First-principles data

We ran harmonic transition-state theory on r²SCAN+rVV10//rev-vdW-DF2 on the surface reaction Ta(CO)4_ads → Ta(CO)3_ads + CO_ads on Al3Ta(110), Al termination (remark: the same calculation in rev-vdW-DF2 missed its lab check on barriers) and found that its log10 of the forward rate constant in s⁻¹ at 200 °C is 6.8, its log10 of the forward rate constant in s⁻¹ at 300 °C is 7.9, its log10 of the forward rate constant in s⁻¹ at 400 °C is 8.7 and its log₁₀(k_−1/s⁻¹), reverse step, per site with θ = 1 for each reacting adsorbate, T = 300 °C is 9.7.